Simulation summary

S [C2/c]; HSE06+D3(BJ); calculated band-gap energy: 3.0 eV [lab value: S (Fddd): band gap = 2.6 eV (300 K)]
AgGa6Sn [P4/mmm]; GAM; calculated band-gap energy: 0.0 eV